Calculated properties

SevenNet-l3i5+D3(BJ) (machine-learned potential) run on GaAlN2 (space group No. 31) finished: formation energy = -1.1 eV/atom
PBE run on vacancy-ordered double perovskite Cs2SnCl6, +2% isotropic strain within the (001) plane finished: energy relative to the unstrained cell = 0.794 meV/atom, mean in-plane stress, positive in tension = 0.243 GPa
PBE+U run on MgMnW2O8 (space group No. 12) finished: volume = 15 Å³/atom
PBEsol run on AlGaHfMoO8 (space group No. 8), +1.2% isotropic strain within the (010) plane (remark: doubtful) finished: hole mass (harmonic mean over directions) = 6.010 m_e
PBE run on LaB2 (space group No. 191), ε_biax = +3% in the (11-20) plane, all other strains zero finished: density of states within about 0.2 eV of the Fermi level = 0.616 states/eV per atom, mean Fermi velocity = 5.005 10⁵ m/s, mean in-plane stress, positive in tension = 5.118 GPa
PBE run on Cu2GePAs (space group P4mm) finished: volume = 18 Å³/atom
LAK run on MgHg2ZnSe4 (space group No. 121) finished: calculated band gap = 1.1 eV
rVV10 run on MnCl2 (space group No. 164) (remark: not the ground state) finished: volume = 23 Å³/atom
r2SCAN run on HfZrO4 (space group No. 115), ε_[001] = +2%, uniaxial finished: mean electron effective mass = 0.98 m_e
PW91 run on MgHg4Se3Te2 (space group R3m) finished: formation energy = -0.5 eV/atom
MACE-MPA-0 (machine-learned potential) run on HfZr3O8 (space group No. 21), +1.5% isotropic strain within the (001) plane finished: energy relative to the unstrained cell = 3.584 meV/atom, mean in-plane stress, positive in tension = 2.559 GPa
PBE run on YFe2Sb2 (space group No. 139) finished: net magnetic moment = 1.1 μB/atom
r2SCAN run on Li3TaO4 (space group Pmn21) finished: longest distance from Li to its first shell of neighbours = 2.056 Å
LAK run on HfTiSe4 (space group Cmmm), +1.5% uniaxial strain along [100] (remark: doubtful: so small a gap may close between the k-points) finished: calculated band gap = 0.0 eV
PBE run on FeCo2Pd (space group No. 25) finished: density of states within about 0.2 eV of the Fermi level = 0.916 states/eV per atom, mean Fermi velocity = 2.627 10⁵ m/s, spin polarisation near the Fermi level = -68.77 %, largest spin moment on one atom = 2.670 μB
PBEsol run on CrC (space group No. 187), lattice parameters set to WC values finished: density of states within about 0.2 eV of the Fermi level = 0.443 states/eV per atom, mean Fermi velocity = 2.814 10⁵ m/s, shear modulus (Hill average) = 126.4 GPa, Young's modulus (Hill average) = 265.4 GPa, elastic constant C11 = 249.3 GPa, elastic constant C12 = 8.69 GPa